monoclinic ZrO2 (P21/c), Rh on Zr's site, charge -2, spin 1/2, about C1 symmetry, nucleus: Rh with 5 O at 2.02 to 2.19 Å, part of the defect and with the most spin by r²SCAN on HSE06 geometries (remark: transition-metal guests' couplings missed their lab check; this charge is never the stable one; the orbital term is left out, and may be large) -> A$_{iso}$(¹⁰³Rh) 61.3 MHz, anisotropic ¹⁰³Rh hyperfine constant b (A∥ = a + 2b) -21.2 MHz
N on O's site near the interface of amorphous Al2O3 on amorphous InGa3Zn2O8, 1.1 Å into the amorphous InGa3Zn2O8 from interface 1, at a site bonded to 2 Ga + 1 In by HSE06 (remark: one site in one model; this method missed its lab check) -> isotropic 14N hyperfine splitting constant of the atom bearing the most spin density, in the +2 charge state 32.3 MHz
a regular Si-N bond near the interface of nitrided SiO2 on the polar faces of 4H-SiC, 1.6 Å into the amorphous SiO2 from interface 1, the Si face, (0001), of 4H-SiC against nitrided SiO2, total charge 0, reaction: Si-N + H2O → Si-OH + H-N by HSE06 (remark: one path at one site in one model; may include a change elsewhere in the stack; not checked against measurements) -> E$_a$,fwd 1.32 eV, E$_a$,rev 0.96 eV, energy of the final state relative to the initial state 0.36 eV
amorphous In-Ga-Zn oxide (In:Ga:Zn = 5:1:6), O atom (bonded to 4 Zn; 3.19 Å from the defect) at an O vacancy holding one H (charge -1; as H on metal; the missing O was bonded to 2 In and 2 Zn; nearest metals Zn at 2.0 Å, In at 2.0 Å, Zn at 2.2 Å, In at 2.4 Å and Zn at 3.1 Å) by HSE06 on r²SCAN geometries (remark: such values missed their lab check; a learned potential made the glass; it may ionize in a larger cell; metals trap two of the electrons, and in HSE06 such forms are almost never as stable as charge +1; the sign means little, as η is near 1) -> ¹⁷O QCC (C_Q) 2.33 MHz
the gas-phase protolysis WCl3F2 + HF → WCl2F3 + HCl by r²SCAN-D4//ωB97X-D3(BJ) (remark: the same calculation in ωB97M-V missed its lab check on activation energies; the saddle lies below the separated products; strong spin-orbit coupling is left out) -> ΔH‡ (298 K, doublet path, vs. separated reactants) -38.0 kJ mol⁻¹
α-quartz SiO2 (P3221), C on O's site next to Ge on Si's site, in its lowest form at each charge by HSE06 (remark: the supercell may bias an open shell's anisotropy; not checked against measurements) -> P$_{min}$ (q = 0), lowest principal value of the elastic dipole tensor P$_{ij}$ (P > 0 for expansion) -0.7 eV, P$_2$ (q = 0), elastic dipole tensor eigenvalue with P$_1$ ≤ P$_2$ ≤ P$_3$ (positive for expansion) 1.2 eV, highest principal component of the elastic dipole tensor, P$_{max}$ (charge state 0, positive for expansion of the host) 8.1 eV
beta-silicon nitride, As$_\text{N}$, N site (Wyckoff 6h), charge state -2, off-centre As, phonon scattering by free carriers excluded, 1×10²⁰ defects cm⁻³, averaged over directions by r²SCAN + T-matrix and Boltzmann transport (remark: this method missed its lab check on dopants that give free carriers; may not be converged in the phonon mesh; this method makes the pure crystal's conductivity far too high) -> κ$_{lat}$ at room temperature with the defects modeled as pure mass disorder 99.6 W/(m·K)
ordered Hf$_{0.5}$Zr$_{0.5}$O$_2$ (Pc), Ti$_\text{Hf}$-Mg$_\text{Hf}$ pair, polar orthorhombic, layer-by-layer Hf/Zr ordering on (001), defect charge 0 by r²SCAN (remark: such values missed their lab check) -> initial-state ΔBE(O 1s) vs. defect-free crystal (single atom at r = 4.8 Å from defect center) 0.16 eV
hydroxylated (0001) slab of wurtzite ZnO (bridging OH: 5.6 nm⁻²), surface Zn atom (bonded to 3 O, and to F of the adsorbate; 1.4 Å below the adsorbate-free surface's top heavy atom; one of 2 alike) beside reacted NF3 (split into NO (with O from the slab, on O) and 3 × F (on Zn)), surface coverage 0.92 nm⁻² by r²SCAN+rVV10 (remark: the slab has an unscreened polarization field; other products may be lower) -> minimum bond distance r$_{min}$(Zn–O) 1.93 Å, largest bond length d(Zn–O) 1.95 Å, interatomic distance of the Zn-F bond (substrate to adsorbate) 2.04 Å
wurtzite GaN (P63mc), Mn on Ga's site next to O on N's site, charge +1, spin 2, about Cs symmetry, nucleus: Ga with 4 N at 1.94 to 1.95 Å, 3.11 Å from the atom with the most spin, mean of 2 alike by HSE06 (remark: the isotropic part lacks core polarization) -> ⁶⁹Ga A-tensor eigenvalue of least magnitude 12.2 MHz, gallium-69 hyperfine parameter along the principal axis of second-strongest coupling 13.1 MHz, largest-magnitude principal value of the ⁶⁹Ga hyperfine tensor 15.8 MHz
Ni(tmeda)Cl adsorbed on Al-terminated NiAl(100), tmeda: tetramethylethylenediamine by rev-vdW-DF2 -> shortest Ni–Al bond length between adsorbate and surface 2.33 Å, shortest adsorbate-surface Ni-Ni bond length 2.74 Å, shortest N–Al bond length between adsorbate and surface 2.23 Å, shortest Cl–Al bond length between adsorbate and surface 2.27 Å, d(Ni–N) in the adsorbate 2.10 Å, longest C-N bond length in the adsorbate 1.50 Å
Si₂Ge≡Ge• centre near the SiO$_2$/relaxed Si$_{0.75}$Ge$_{0.25}$(001) interface, 1.4 Å into the Si0.75Ge0.25 from interface 1, total charge 0, reaction: Ge• + H2O → Ge-OH + H by r²SCAN+rVV10 (remark: one path at one site in one model; the released atom ends up bonded, not free; the products have a lower arrangement; not checked against measurements) -> energy change from the isolated neutral dangling bond and gaseous H$_2$O to the final state 0.67 eV
reaction of RhCl(PF3)2 with SiHCl3 to form Rh(SiCl3)(PF3)2 and HCl in the gas phase by ωB97M-V//ωB97X-D3(BJ) -> Eckart tunnelling correction κ for the highest-energy TS at 100 °C 1, Eckart tunnelling correction κ for the highest-energy TS at 200 °C 1, Eckart tunnelling correction κ for the highest-energy TS at 300 °C 1, Eckart tunnelling correction κ for the highest-energy TS at 400 °C 1
TiSi$_2$O$_6$ (amorphous), reaction Ti-O + NH3 → Ti-NH2 + H-O of one molecule with one Ti-O bond, local geometry of one 1.82 Å bond selected for an energetically low transition state: target Ti linked to 6 O, outgoing O to 1 Si and 1 Ti at 140° relative to the reacting bond by r²SCAN on r²SCAN+rVV10 geometries (remark: barely checked against measurements; a learned potential made the glass; other bonds change too; probably about 0.2 eV too low, to judge by coupled cluster on molecules; the search is unsure in glasses with a metal; includes the molecule's move from another atom, where it may react more easily; the attacked bond doesn't fully break) -> activation barrier ΔE‡ referenced to the molecule's most stable precursor state at the bond 1.16 eV
hydroxylated α-Al2O3(0001), with 15.3 bridging OH per nm², C atom (in C4H10AlO3; bonded to 2 H, O and C) of the adsorbed product of the step O-AlEt2* + O3 → O-AlEt(CH2CH2-OOOH)* (earlier: AlEt3 monomer binds at O-H and loses Et as C2H6), coverage 0.73 per nm² by r²SCAN+rVV10 (remark: the product may have lower forms) -> minimum bond distance r$_{min}$(C–H) 1.09 Å, largest bond length d(C–H) 1.10 Å, r(C-O) 1.47 Å, bond distance R(C–C) 1.51 Å, Δz above the uppermost heavy atom of the adsorbate-free surface 3.0 Å
cubic hafnium mononitride (HfN) (Fm$\bar{3}$m), Cl$_\text{i}$, Cl kicks out one N and occupies its site, HCl and H$_2$ partial pressures of 1 bar each, neglecting compound formation by r²SCAN+rVV10 on rescaled r²SCAN geometries (remark: not checked against measurements; the small cell strains the interstitial, raising its energy) -> log10 of the chlorine solubility (atoms per host atom) at 100 °C -116.5, log10 of the chlorine solubility (atoms per host atom) at 400 °C -66.8, log10 of the chlorine solubility (atoms per host atom) at 800 °C -43.6
1T-hafnium disulphide, Ca$_\text{Hf}$, chemical potentials referenced to the elemental phases by HSE06 (remark: not converged with the cell's size; a hybrid suits this metal reservoir poorly; not checked against measurements) -> ΔE$_f$(q = -1) with the Fermi energy at the VBM 4.03 eV
hexagonal La2O3 (P-3m1), Al on La's site next to Ge on La's site, charge 0, spin 1/2, about C1 symmetry by r²SCAN on HSE06 geometries (remark: this charge is never the stable one) -> N↑ − N↓ summed over all Al atoms 0.01 electrons, N↑ − N↓ summed over all Ge atoms 0.49 electrons, N↑ − N↓ summed over all La atoms 0.04 electrons, N↑ − N↓ summed over all O atoms 0.47 electrons
F-decorated dangling bond on an N atom bonded to two Ga and one Al near the interface between Al$_2$O$_3$ and the Al$_{0.25}$Ga$_{0.75}$N(0001) substrate, 1.3 Å into the Al$_{0.25}$Ga$_{0.75}$N from its (000$\bar{1}$) nitrogen-face interface with Al$_2$O$_3$ (interface 2) by r²SCAN (remark: one site in one model; shallow levels aren't counted; a lower structure may be missing; the passivant doesn't stay bonded at the defect; the defect moves or rebonds away from this site) -> stable defect charge at E$_F$ − E$_V$ = 0, with E$_V$ that of Al$_{0.25}$Ga$_{0.75}$N 0.00 e, most stable defect charge when the Fermi energy is at the bottom of the Al$_{0.25}$Ga$_{0.75}$N conduction band -2 e
first transition state for oxidising the Si-Si bond of the cluster Si(OH)$_3$-Si(SiH$_3$)$_3$ (modelling silicon) with H$_2$O$_2$ in water, 3 further explicit waters, etchant at 1 mol/L, multistep oxidation; at this point: Si-O forms and H transfer by ωB97M-V/SMD//B3LYP-D4 -> Wiberg bond order between the central Si and the leaving Si 0.83, partial charge on the central Si from IAO population analysis 1.55 e, IAO charge on the leaving Si -0.27 e, Wiberg index of the developing Si···O bond 0.37
gas-phase dissociative ionization e⁻ + RhCp(PH3) → RhCp + PH3⁺ + 2 e⁻ by CCSD(T)//ωB97X-D3(BJ) (remark: not checked against measurements; a ground state's spin is unsure) -> thermochemical threshold E$_{th}$(0 K) 11.45 eV
amorphous In-Ga-O with In:Ga = 1:5, O atom (bonded to 1 In and 2 Ga; 2.88 Å from the defect) at interstitial H (charge +1; as a hydroxyl; nearest metals Ga at 2.3 Å, Ga at 2.5 Å, In at 2.5 Å, Ga at 2.6 Å and Ga at 3.0 Å) by HSE06 on r²SCAN geometries (remark: such values missed their lab check; a learned potential made the glass) -> ¹⁷O QCC (C_Q) 4.18 MHz
perovskite SrZrO$_3$ with 1 Zr substituting for Sr and 1 Sr vacancy per 8 formula units, lowest-energy arrangement found, fully relaxed cell, space group Pmm2, pseudocubic a ≤ b ≤ c by LDA (remark: the same calculation in r2SCAN+rVV10 missed its lab check; the cell is polar, so this may be a frozen ferroelectric's response) -> wavenumber of the soft transverse optical phonon polarised along a 39 cm⁻¹, soft-mode frequency along the b axis 85 cm⁻¹, soft-mode frequency along the c axis 198 cm⁻¹, proportion of the ionic dielectric response along a arising from the soft phonon 0.51, Δε$_{soft}$/ε$_{ion}$ along b 0.12, Δε$_{soft}$/ε$_{ion}$ along c 0.21
an N vacancy near the interface of SiO2 on Si3N4 (model 2), 6.3 Å into the amorphous Si3N4 from interface 2, at a site bonded to 3 Si by HISS (remark: one site in one model; a metastable level in HSE06; the glass itself may hold the carrier; the defect moves or rebonds away from this site; not converged with the cell's size; the same calculation in HSE06 missed its lab check) -> thermodynamic charge-state transition energy (-1/-2) measured from the valence band top of amorphous Si$_3$N$_4$ 4.75 eV, thermodynamic charge-state transition energy (-2/-3) measured from the valence band top of amorphous Si$_3$N$_4$ 4.63 eV